{"compound": "RhSBr", "space_group": "P3m1, No. 156", "method": "r2SCAN+rVV10", "calculated band gap [eV]": 1.00}
{"compound": "Hf₂ZrTiN₄", "space_group": "C2/m, No. 12", "system": "uniaxially strained by -2% along [100]", "method": "MACE-MPA-0 (machine-learned potential)", "volume [Å³ per atom]": 11.3}